Simulation summary

hcp Cu (P63/mmc), +4.5% biaxial strain in the (0001) plane; GFN1-xTB (tight binding); lowest zone-centre optic mode frequency (negative when imaginary) 78.62 cm-1
Cd₃SeSnTe₃ (R3m, rhombohedral); PET-OMAD-S (machine-learned potential); lowest zone-centre optic mode frequency (negative when imaginary) 10.44 cm-1
Pb4Rh2Au2CN (I4/mmm); GGA-PBEsol; lowest zone-centre optic mode frequency (negative when imaginary) -101.4 cm-1
CoFeNi₃ (Cmcm, orthorhombic); EAM (force field); lowest zone-centre optic mode frequency (negative when imaginary) 127.3 cm-1
N₅VW₃ (Cm, monoclinic); MACE-MPA-0 (machine-learned potential) (remark: doubtful: it relaxed to a cell whose proportions differ from the given one's by over 8%); lowest zone-centre optic mode frequency (negative when imaginary) 68.75 cm-1
AlAsHNa (P6₃mc, hexagonal); DFT-LDA; lowest zone-centre optic mode frequency (negative when imaginary) 62.79 cm-1
SSe₅Sn₇Te (R3m, rhombohedral); PET-OMat-S (machine-learned potential); lowest zone-centre optic mode frequency (negative when imaginary) -43.09 cm-1
Ba₂IrNbO₆ (Fm3̄m, cubic); BLYP; lowest zone-centre optic mode frequency (negative when imaginary) 116.4 cm-1